formula & case & functional & remark & ¹⁷O C_Q [MHz] \\
\hline
amorphous InGaZnO4 of low density (4.75 g/cm³) & O atom (bonded to 2 In, 1 Ga and 1 Zn; 3.98 Å from the defect) at interstitial H (charge +1; as a hydroxyl; nearest metals Zn at 2.5 Å, In at 2.6 Å, Ga at 2.6 Å, Zn at 2.6 Å and Zn at 2.8 Å) & LAK on r²SCAN geometries & such values missed their lab check; a learned potential made the glass; includes a lasting rearrangement of the glass; the sign means little, as η is near 1 & 2.30 \\